Computed values

Formula	Space group	Case	Functional	Remark	Result
bare α-Al2O3(0001)	-	surface Al atom (bonded to 3 O, and to Cl of the adsorbate; 0.3 Å above the adsorbate-free surface's top heavy atom; one of 3 alike) beside intact adsorbed InCl3, coverage 0.73 per nm²	r2SCAN on r2SCAN+rVV10 geometries	-	ground-state Bader charge of Al 2.46 e; Q_Bader of Al (final state, incl. core-hole charge) 2.88 e
wurtzite AlN	P63mc	S on N's site next to a vacancy of N, charge -2	DFT-r2SCAN	leaves out electrons in basins with no nucleus	net atomic charge from Bader analysis for one Al atom 1.2 Å from the center of the defect 1.93 e; q_Bader(Al) averaged over 2 atoms 2.3 Å from the defect center 1.23 e; q_Bader(Al) averaged over 2 atoms 2.7 Å from the defect center 2.38 e; q_Bader(N) averaged over 2 atoms 2.7 Å from the defect center -2.41 e; net atomic charge from Bader analysis for one Al atom 3.2 Å from the center of the defect 2.08 e; net atomic charge from Bader analysis for one Al atom 3.3 Å from the center of the defect 2.38 e